Computed values

formula	space group	case	functional	remark	EA [eV]	observed
boron nitride	P-6m2	2D sheet, 2-layer-thick film	r2SCAN+rVV10	doubtful	1.1	BN (cubic, F-43m): electron affinity = -0.3 eV
TiPtSe2Te2	Cm	2D sheet, 2-layer-thick film	r2SCAN+D3(BJ)	doubtful	4.7	-